First-principles data

BaPd5 (P6/mmm, #191) / anisotropic Eliashberg theory in PBEsol / critical temperature within the anisotropic Migdal–Eliashberg formalism 0.1 K
Lu2NH2 (P-3m1) / anisotropic Eliashberg theory in PBEsol / critical temperature within the anisotropic Migdal–Eliashberg formalism 0.0 K
PtCu3Be4 (Im-3m, #229) / anisotropic Eliashberg theory in PBEsol / critical temperature within the anisotropic Migdal–Eliashberg formalism 2.8 K
Mg2TlPb (Fm-3m, #225) / anisotropic Eliashberg theory in PBEsol / critical temperature within the anisotropic Migdal–Eliashberg formalism 2.7 K
SrAuSb (P-6m2) / anisotropic Eliashberg theory in PBEsol / critical temperature within the anisotropic Migdal–Eliashberg formalism 0.0 K
perovskite CaPdH3 (Pm-3m) / anisotropic Eliashberg theory in PBEsol / critical temperature within the anisotropic Migdal–Eliashberg formalism 0.0 K
BaTl2 (Imma, #74) / anisotropic Eliashberg theory in PBEsol / critical temperature within the anisotropic Migdal–Eliashberg formalism 0.0 K
BaLaIn2 (Cmmm) / anisotropic Eliashberg theory in PBEsol / critical temperature within the anisotropic Migdal–Eliashberg formalism 1.2 K
Sc3Zr2S4 (P-3m1) / anisotropic Eliashberg theory in PBEsol / critical temperature within the anisotropic Migdal–Eliashberg formalism 3.6 K
Pd2GaSi (Fm-3m, #225) / anisotropic Eliashberg theory in PBEsol / critical temperature within the anisotropic Migdal–Eliashberg formalism 4.4 K
ScZr2Sn (P4/mmm) / anisotropic Eliashberg theory in PBEsol / critical temperature within the anisotropic Migdal–Eliashberg formalism 6.9 K
CaPt3P (P4mm, #99) / anisotropic Eliashberg theory in PBEsol / critical temperature within the anisotropic Migdal–Eliashberg formalism 2.3 K [expt.: CaPt3P (antiperovskite-based tetragonal, P4/nmm): superconducting temperature = 6.6 K]
NbS (P-6m2, #187) / anisotropic Eliashberg theory in PBEsol / critical temperature within the anisotropic Migdal–Eliashberg formalism 16.3 K
CuBe (P213) / anisotropic Eliashberg theory in PBEsol / critical temperature within the anisotropic Migdal–Eliashberg formalism 5.4 K
MgGa2 (P-62m, #189) / anisotropic Eliashberg theory in PBEsol / critical temperature within the anisotropic Migdal–Eliashberg formalism 1.2 K
Li2As (Fm-3m) / anisotropic Eliashberg theory in PBEsol / critical temperature within the anisotropic Migdal–Eliashberg formalism 5.0 K
Sc2OsIr (Fm-3m, #225) / anisotropic Eliashberg theory in PBEsol / critical temperature within the anisotropic Migdal–Eliashberg formalism 0.0 K
Ca2Co2AlC (Immm) / anisotropic Eliashberg theory in PBEsol / critical temperature within the anisotropic Migdal–Eliashberg formalism 9.8 K
LaPt (Cmcm, #63) / anisotropic Eliashberg theory in PBEsol / critical temperature within the anisotropic Migdal–Eliashberg formalism 0.2 K
ThIn3 (Pm-3m) / anisotropic Eliashberg theory in PBEsol / critical temperature within the anisotropic Migdal–Eliashberg formalism 0.0 K
PdH (P3m1, #156) / anisotropic Eliashberg theory in PBEsol / critical temperature within the anisotropic Migdal–Eliashberg formalism 2.3 K [expt.: PdH (NaCl type, Fm-3m): superconducting temperature = 9 K]
Li2CdTl (Fm-3m) / anisotropic Eliashberg theory in PBEsol / critical temperature within the anisotropic Migdal–Eliashberg formalism 1.1 K
La2Al (I4/mcm, #140) / anisotropic Eliashberg theory in PBEsol / critical temperature within the anisotropic Migdal–Eliashberg formalism 5.8 K
Li2HgAl (F-43m, #216) / anisotropic Eliashberg theory in PBEsol / critical temperature within the anisotropic Migdal–Eliashberg formalism 0.0 K
La3Si4 (Immm, #71) / anisotropic Eliashberg theory in PBEsol / critical temperature within the anisotropic Migdal–Eliashberg formalism 3.3 K
Hf2NS (P63/mmc) / anisotropic Eliashberg theory in PBEsol / critical temperature within the anisotropic Migdal–Eliashberg formalism 4.5 K
Zr4IrCu (I422, #97) / anisotropic Eliashberg theory in PBEsol / critical temperature within the anisotropic Migdal–Eliashberg formalism 6.0 K
ThPo (Pm-3m) / anisotropic Eliashberg theory in PBEsol / critical temperature within the anisotropic Migdal–Eliashberg formalism 0.0 K
RhPb2 (Fm-3m, #225) / anisotropic Eliashberg theory in PBEsol / critical temperature within the anisotropic Migdal–Eliashberg formalism 0.7 K [expt.: RhPb2 (C16, I4/mcm): superconducting temperature = 2.66 K]
LaTc4Si2 (Cmmm) / anisotropic Eliashberg theory in PBEsol / critical temperature within the anisotropic Migdal–Eliashberg formalism 6.1 K
CaBN (Cmcm, #63) / anisotropic Eliashberg theory in PBEsol / critical temperature within the anisotropic Migdal–Eliashberg formalism 0.6 K
Li2AgB2 (R-3m) / anisotropic Eliashberg theory in PBEsol / critical temperature within the anisotropic Migdal–Eliashberg formalism 12.7 K